At the PBEsol ΔSCF on r²SCAN+rVV10 geometries level, a surface O atom (bonded to H and 2 Hf; accepting an H bond from O, donating an H bond to Cl; 0.3 Å below the adsorbate-free surface's top heavy atom) beside reacted HCl (split into Cl (on Hf) and H (on O)) on aminated m-HfO2(001) with 3.8 bridging NH2/nm² and 3.8 bridging OH/nm² (surface coverage 0.95 nm⁻²) (remark: its lab check passed, but had no case like this; the surface is metastable, as it has a lower form; other products may be lower) shows an O 1s binding energy (referenced to the vacuum level of the adsorbate-free surface, calibrated to one measured line) of 536.48 eV and a ΔEB(O 1s) relative to the substrate line of 1.67 eV.
According to HSE06 ΔSCF on r²SCAN+rVV10 geometries, a surface O atom (bonded to H and Si, and to Al of the adsorbate; level with the adsorbate-free surface's top heavy atom) beside the adsorbed product of the step O-AlMe(OiPr)* → O-AlHMe* + Me2C=O (earlier: AlMe2(OiPr) monomer binds at O-H and loses Me as CH4) on hydroxylated α-cristobalite SiO2(101) (single silanols, 4.9 OH/nm²) (surface coverage 0.61 nm⁻²) (remark: its lab check passed, but had no case like this; the product may have lower forms) has an O 1s binding energy (referenced to the vacuum level of the adsorbate-free surface, calibrated to one measured line) of 540.01 eV and a ΔEB(O 1s) relative to the substrate line of 2.06 eV.
At the r²SCAN ΔSCF on r²SCAN+rVV10 geometries level, an O atom (in CHO2; bonded to C, and to 2 La of the surface; accepting an H bond from O) of the adsorbed product of the step OH* + HCOOH → O2CH* + H2O on (0001)-oriented hexagonal La2O3 with a hydroxylated surface carrying 10.0 OH sites per nm² (surface coverage 0.83 nm⁻²) (remark: its lab check passed, but had no case like this; one of several forms of this termination; the surface is metastable, as it has a lower form; the product may have lower forms; a little less sure, as it converged slowly) shows an O 1s binding energy (referenced to the vacuum level of the adsorbate-free surface, calibrated to one measured line) of 535.89 eV.
According to r²SCAN ΔSCF on r²SCAN+rVV10 geometries, a surface O atom (bonded to H and 3 Zn; level with the adsorbate-free surface's top heavy atom) beside the adsorbed product of the step MeOH → OMe* + H* (MeOH dissociates at a bond to H) on unfunctionalized (10-10) face of ZnO in the wurtzite structure (surface coverage 0.75 nm⁻²) (remark: the product may have lower forms) has an O 1s binding energy (referenced to the vacuum level of the adsorbate-free surface, calibrated to one measured line) of 537.53 eV, a ΔEB(O 1s) relative to the substrate line of 2.06 eV, an initial-state O 1s chemical shift referenced to the substrate signal of 0.96 eV and a final-state relaxation term in BE(O 1s) − BE(substrate O 1s) of 1.10 eV.
According to RPBE ΔSCF on r²SCAN+rVV10 geometries, a surface O atom (bonded to 3 Mo, and to Si of the adsorbate; 0.2 Å above the adsorbate-free surface's top heavy atom) beside the adsorbed product of the step SiH3(NiPr2) → SiH3* + NiPr2* on (110) surface of molybdenum with a 2×1 superstructure of oxygen in threefold hollows at half-monolayer coverage (surface coverage 0.89 nm⁻²) (remark: its lab check passed, but had no case like this; the product may have lower forms) has an O 1s binding energy (referenced to the Fermi level, calibrated to one measured line) of 531.69 eV.
At the r²SCAN ΔSCF on r²SCAN+rVV10 geometries level, a surface O atom (bonded to H and 3 Al; donating an H bond to S; 0.1 Å above the adsorbate-free surface's top heavy atom) beside reacted H2S (split into SH (on Al) and H (on O)) on bare α-Al2O3(1-102) (coverage 0.82 per nm²) (remark: its lab check passed, but had no case like this; other products may be lower) shows an O 1s binding energy (referenced to the vacuum level of the adsorbate-free surface, calibrated to one measured line) of 537.47 eV, a ΔEB(O 1s) relative to the substrate line of 1.46 eV, an initial-state O 1s chemical shift referenced to the substrate signal of 1.19 eV and a final-state relaxation term in BE(O 1s) − BE(substrate O 1s) of 0.27 eV.
According to r²SCAN ΔSCF on r²SCAN+rVV10 geometries, an O atom (bonded to H and C, and to Pt of the surface) of intact adsorbed EtOH on pristine platinum (111) substrate (surface coverage 0.94 nm⁻²) has an O 1s binding energy (referenced to the Fermi level, calibrated to one measured line) of 532.23 eV.
According to r²SCAN ΔSCF on r²SCAN+rVV10 geometries, an O atom (bonded to C, and to 3 Co of the surface) of intact adsorbed CF3COOH on pristine cobalt (0001) substrate (surface coverage 1.19 nm⁻²) (remark: its lab check passed, but had no case like this) has an O 1s binding energy (referenced to the Fermi level, calibrated to one measured line) of 531.08 eV.